DFT results

1. triclinic MgTi8O16 (space group P1): r2SCAN+U valence band edge splitting ΔEv between spin channels 2.78 eV, fully spin-polarised energy range at the bottom of the conduction band 0.07 eV
2. orthorhombic Y3Ag5Al6 (space group Immm): r2SCAN ε2 at 0.5 eV excluding the intraband (Drude) term 56, ε2 at 0.75 eV excluding the intraband (Drude) term 50, ε2 at 1 eV excluding the intraband (Drude) term 42, ε2 at 1.25 eV excluding the intraband (Drude) term 30, ε2 at 1.5 eV excluding the intraband (Drude) term 27, ε2 at 2 eV excluding the intraband (Drude) term 21
3. tetragonal CoNi4 (space group I4/m): r2SCAN volume dependence of the magnetic moment, ∂ln m/∂ln V 0.74, hydrostatic bulk modulus 216 GPa
4. monoclinic Cs2Mn3Cl8 (space group C2/m): r2SCAN+U+rVV10 calculated VBM–CBM gap 4.07 eV
5. C14 VBe2 (space group P63/mmc): r2SCAN maximum spin moment within an atomic sphere 0.71 μB, mean spin splitting ⟨ΔEs⟩ of the filled bands (topmost 1 eV) 0.025 eV, mean spin splitting ⟨ΔEs⟩ of the empty bands (lowest 1 eV) 0.049 eV, maximum spin polarisation of the current 0.0 %, min E(other magnetic orders) − min E(altermagnetic orders) -5.6 meV per magnetic atom
6. monoclinic Rb2TeF7 (space group C2/c): r2SCAN distance between the nearest tellurium and fluorine atoms 1.99 Å, distance between the nearest rubidium and fluorine atoms 2.78 Å
7. cubic VFeIrAl (space group F-43m): r2SCAN 3d-projected local density of states at the Fermi level per eV per vanadium atom 0.61, 3d-projected local density of states at the Fermi level per eV per iron atom 0.46, 5d-projected local density of states at the Fermi level per eV per iridium atom 0.25, 3p-projected local density of states at the Fermi level per eV per aluminum atom 0.13
8. triclinic MgRu2O8 (space group P1): r2SCAN+rVV10 average net Bader charge per Mg atom 1.77 e, average net Bader charge per Ru atom 2.31 e, average net Bader charge per O atom -0.80 e
9. tetragonal Ca2MgRh4Ge3 (space group P-4m2): r2SCAN Re(ε) at 633 nm -3.8, Im(ε) at 633 nm 19
10. orthorhombic CaLaIrCu (space group Amm2), 193Ir Mössbauer spectrum: r2SCAN Ir Mössbauer shift δ (w.r.t. Ir metal) 2.29 mm/s
11. tetragonal BaAu6Sn2 (space group P4/mmm): r2SCAN zz component of the Ba electric-field-gradient tensor in its principal axis system -2.43 ×10²¹ V/m², Ba-site field-gradient asymmetry parameter 0.00, magnitude of CQ(Ba) 13.8 MHz, position of the highest-frequency peak in the barium NQR spectrum 6.92 MHz, zz component of the Sn electric-field-gradient tensor in its principal axis system 8.18 ×10²¹ V/m², Sn-site field-gradient asymmetry parameter 0.00
12. orthorhombic Sc3NiSi2 (space group Pnma): r2SCAN 3d-projected local density of states at the Fermi level per eV per scandium atom 0.65, 3d-projected local density of states at the Fermi level per eV per nickel atom 0.29, 3p-projected local density of states at the Fermi level per eV per silicon atom 0.19